BEEF-vdW gives a (010)-cut slab of Ag2Cu2TeO6 (film thickness ~9 Å, plane indexed on the ordered lattice, Co replacing the outermost Cu atoms) (remark: doubtful: the run may have ended in a false, metastable or unconverged electronic or spin state) a net magnetization of 0.27 μB/atom.
HSE predicts that Y3MnAl3Ge2 (10-10) (P-62m) (film thickness 11.9 Å) (remark: not the ground state) has a net magnetization of 0.36 μB/atom.
GGA-PBEsol predicts that Rh4Ni (10-11) (R-3m) (film thickness 9.2 Å) has a net magnetization of 0.17 μB/atom.
HSE gives FeCo2 (C2/m) a net magnetization of 2.28 μB/atom.
r²SCAN predicts that the (11-20) surface of Co2NiAl3 (P3m1) (4.0 Å film) has a net magnetization of 0.59 μB/atom.
HISS gives a (100)-cut slab of Sr2RhCuO6 (t ≈ 10 Å, outermost O atoms replaced with N) a net magnetization of 0.30 μB/atom.
BEEF-vdW predicts that Co3Pt5 (P4/mmm) has a net magnetization of 0.94 μB/atom.
r²SCAN predicts that Ru2Ni3Cu2 (11-20) (R3m) (film thickness 3.9 Å) has a net magnetization of 0.45 μB/atom.